Computed values

pyrochlore Nd2O7Sn2
functional: DFT-r2SCAN
electron band mass: 0.35 m_e

CLiNaO3 (space group P-62m, #189)
functional: r²SCAN shifted to the HSE06 gap
n_o(589 nm): 1.57
refractive index along the c axis at 589 nm: 1.41